First-principles data

formula  symmetry  method  result  experiment
NaTlF$_2$  P4/nmm, no. 129  r2SCAN+rVV10  electron density of states mass 0.67 m_e; effective density of conduction states at 300 K 1.4e+19 per cm³; distance to the next conduction band 2.55 eV; hole mass 1.1 m_e; hole density of states mass 8.3 m_e; effective density of valence states at 300 K 6e+20 per cm³  -
Bi$_3$MnSe$_6$  P2$_1$/m, no. 11  r2SCAN+rVV10  calculated whole band gap of the insulating spin 0.92 eV  -
CuAl2O4  I41/amd  r2SCAN+U  energy above hull 42 meV/atom; density 4.61 g/cm³  CuAl2O4 (spinel, Fd-3m): density 4.55 g/cm³ (X-ray density)
Ti$_2$NiPdCu$_2$Al$_2$  P$\bar{4}$m2, no. 115  r2SCAN meta-GGA  absorption of a small sphere in water (400 to 700 nm) 14 μm²/μm³; absorption of a small sphere in water (700 to 1350 nm) 5.8 μm²/μm³  -